Compound, Symmetry, Case, Method, Remark, Result
gaseous Mo(OAc)3, -, name: tris(acetato)molybdenum, G0W0@ωB97X-D3(BJ)//ωB97X-D3(BJ), not checked against measurements, "electron binding energy of occupied level 19, numbered downward from the highest with degenerate levels taken together 33.4 eV"
N loss from adsorbed N2O to give NO* and N* on Ir(111) after preadsorption of 1.9 C5H5 per nm², -, 1.61 nm² cell, harmonic transition-state theory on RPBE//rev-vdW-DF2, "the layer has a lower arrangement that the search missed; the barrier may be too high, as the path starts above the reactants' lowest state; counts from the reactant's rearranged layer; the top may be too high, as its layer is in a higher form than the reactant's", "log10 of the reverse rate coefficient in s⁻¹ per surface site at 300 °C, for unit coverages of the reacting species 1.8; log10 of the reactive uptake coefficient at 300 °C, excluding site blocking by the layer -7.9"
solid Mn(C5H4I)(CO)3 (C5H4I has SMILES Ic1cc[cH-]c1), -, "molecular crystal, space group P212121, 4 formula units per primitive cell", rev-vdW-DF2, "this method missed its lab check on differences between like compounds; probably too high, as the crystal has no thermal expansion or disorder; a very soft mode may overstate the entropy and pressure", sublimation entropy ΔS_sub at 298 K and 1 bar 214 J/(mol K)
reaction cyclo[CH2CH2CH2CH2CH2CH]* → cyclo[CH2CH2CH2CH2CHCH]* + H* on Si/Ti-terminated C54-TiSi2(131) (axes a < b < c), -, -, r²SCAN+rVV10//rev-vdW-DF2, not checked against measurements, "energy change of the surface reaction, each species adsorbed on its own 0.41 eV"
cubic Y2O3, Ia-3, "interstitial O, charge +2, C1 symmetry", DFT-r2SCAN, -, mean separation of the defect's oxygen atom from 2 neighbouring oxygen atoms 1.469 Å; total spin magnetic moment 0 μ_B
hydroxylated (1-102)-oriented α-Al2O3 slab with 4.1 singly coordinated and 4.1 bridging OH groups per nm², -, "O atom (in C5H7O2; bonded to C, and to Al of the surface; accepting an H bond from O; O-C 1.28 Å, O-surface Al 1.99 Å) of reacted acetylacetone (enol) (split into C5H7O2 (on Al) and H (on O)), coverage 0.82 per nm²", HSE06 ΔSCF on r²SCAN+rVV10 geometries, other products may be lower, "O 1s core-level binding energy (CLBE, from the surface's pre-adsorption vacuum level, aligned to one measured peak) 537.24 eV; O 1s core-level shift with respect to the substrate line 1.48 eV"
wurtzite gallium mononitride, -, "rhenium-for-gallium substitution, charge +1, spin 1/2, about Cs symmetry, nucleus: Ga with 4 N at 1.93 to 1.97 Å, 3.15 Å from the atom with the most spin", r²SCAN on HSE06 geometries, "the sign means little, as η is near 1", ⁶⁹Ga quadrupolar coupling constant C_Q 9.38 MHz
NO on Rh(100), -, -, detailed balance with unit sticking on optB88-vdW//rev-vdW-DF2, the same calculation in rev-vdW-DF2 missed its lab check on binding energies, log10(k_des/s⁻¹) at 200 °C -11.6; log10(k_des/s⁻¹) at 300 °C -6.7; log10(k_des/s⁻¹) at 400 °C -3.3